{"compound": "Ba12Au5O2", "space_group": "C2/m", "method": "r2SCAN", "mean Bader effective charge QB of Ba [e]": 1.00, "mean Bader effective charge QB of Au [e]": -1.80, "mean Bader effective charge QB of O [e]": -1.48}
{"compound": "Rh5Si3Zr2", "space_group": "Cmc21, no. 36", "method": "r2SCAN", "mean Bader effective charge QB of Zr [e]": 1.73, "mean Bader effective charge QB of Rh [e]": -0.93, "mean Bader effective charge QB of Si [e]": 0.40}
{"compound": "CsRbCdGe", "space_group": "Amm2", "method": "r2SCAN", "mean Bader effective charge QB of Cs [e]": 0.65, "mean Bader effective charge QB of Rb [e]": 0.72, "mean Bader effective charge QB of Cd [e]": -0.24, "mean Bader effective charge QB of Ge [e]": -1.13}
{"compound": "WRu5", "space_group": "Amm2", "method": "r2SCAN", "mean Bader effective charge QB of W [e]": 0.75, "mean Bader effective charge QB of Ru [e]": -0.15}